Within PBEsol ΔSCF on r²SCAN+rVV10 geometries, a surface Co atom (bonded to 9 Co, and to S of the adsorbate; level with the adsorbate-free surface's top heavy atom) beside reacted MeSO3H (split into CH3O2S (on Co) and OH (on Co)) on bare (0001)-oriented cobalt surface (coverage 1.19 per nm²) (remark: its lab check passed, but had no case like this; its calibration, in a metal, may not carry over; other products may be lower; about the mean of a spin-split line) is found to have a Co 2p3/2 core-electron binding energy (CEBE) from EF on a scale anchored to one measured line of 778.28 eV.
A surface Co atom (bonded to 7 Si, and to Al of the adsorbate; 0.6 Å below the adsorbate-free surface's top heavy atom) beside reacted AlMe2Cl (split into CH3AlCl (on Co and Si) and CH3 (on Si)) on clean Si-Co-Si trilayer-terminated CoSi₂(111) (coverage 0.91 per nm²) was studied in RPBE ΔSCF on r²SCAN+rVV10 geometries (remark: its lab check passed, but had no case like this; its calibration, in a metal, may not carry over; other products may be lower), where its Co 2p3/2 core-electron binding energy (CEBE) from EF on a scale anchored to one measured line equals 778.57 eV.